Computed values

| Crystal | Symmetry | Functional | Result |
|---|---|---|---|
| Hf₂Ru₅InB₂ | #127 | r²SCAN | nearest neighbours (Ru–B) 2.18 Å; nearest neighbours (Hf–B) 2.70 Å; nearest neighbours (Ru–In) 2.70 Å |
| MgZr₂In₅ | #55 | r²SCAN | nearest neighbours (Mg–In) 3.05 Å; nearest neighbours (Zr–In) 3.10 Å |
| Y4MgZn | P4/mmm | r²SCAN | nearest neighbours (Y–Zn) 3.11 Å; nearest neighbours (Y–Mg) 3.33 Å |
| ScMn₂Si₂ | #139 | r²SCAN | nearest neighbours (Si–Si) 2.35 Å; nearest neighbours (Mn–Si) 2.36 Å; nearest neighbours (Sc–Si) 2.91 Å |
| Pd₃Ag₂Au₆ | #12 | r²SCAN | nearest neighbours (Au–Au) 2.82 Å; nearest neighbours (Pd–Pd) 2.84 Å; nearest neighbours (Pd–Ag) 2.85 Å; nearest neighbours (Pd–Au) 2.85 Å |
| Mg₆Ag₅Ga | #65 | r²SCAN | nearest neighbours (Mg–Ag) 2.84 Å; nearest neighbours (Mg–Ga) 2.86 Å |
| Ag5CuS3 | C2/m | r²SCAN | nearest neighbours (Cu–S) 2.23 Å; nearest neighbours (Ag–S) 2.40 Å |
| Ca2BiInO6 | P21/c | r²SCAN | nearest neighbours (Bi–O) 2.10 Å; nearest neighbours (In–O) 2.15 Å; nearest neighbours (Ca–O) 2.33 Å |
| (NH₄)₂PuCl₆ | #225 | r2SCAN+rVV10 | nearest neighbours (N–H) 1.03 Å; nearest neighbours (Pu–Cl) 2.58 Å |
| Sc2RhGeSi | C2/m | r²SCAN | nearest neighbours (Rh–Si) 2.35 Å; nearest neighbours (Rh–Ge) 2.58 Å; nearest neighbours (Sc–Si) 2.74 Å; nearest neighbours (Sc–Ge) 2.76 Å |
| Ta4InGaC2 | P-6m2 | r²SCAN | nearest neighbours (Ta–C) 2.18 Å; nearest neighbours (Ta–Ga) 2.80 Å; nearest neighbours (Ta–In) 3.02 Å |
| Ba₆AsSe₂Br₃ | #12 | r2SCAN+rVV10 | nearest neighbours (Ba–As) 3.19 Å; nearest neighbours (Ba–Se) 3.24 Å; nearest neighbours (Ba–Br) 3.38 Å |
| Heusler HoPd₂Sn | - | r²SCAN | nearest neighbours (Ho–Pd) 2.91 Å; nearest neighbours (Pd–Sn) 2.91 Å |
| Ba₃Zn₃Bi | #176 | r²SCAN | nearest neighbours (Zn–Zn) 2.63 Å; nearest neighbours (Ba–Zn) 3.43 Å; nearest neighbours (Ba–Bi) 3.58 Å |
| Y3PtO | Cmcm | r²SCAN | nearest neighbours (Y–O) 2.46 Å; nearest neighbours (Y–Pt) 2.88 Å |
| YAgW₂O₈ | #13 | r²SCAN | nearest neighbours (W–O) 1.77 Å; nearest neighbours (Y–O) 2.23 Å; nearest neighbours (Ag–O) 2.32 Å |